{"formula": "ScGaN2", "sg": "P4/mmm, tetragonal", "xc": "PET-OMat-S (machine-learned potential)", "bulk modulus [GPa]": 191}